Calculated properties

We ran DD-RSH-CAM on Bi-site Co in alpha-dibismuth triselenide (remark: this charge state isn't settled) and found that its r_min(Co–Se), charge state q = -1 is 2.63 Å and its distance of the Co atom from the lattice site, charge -1 is 0.09 Å.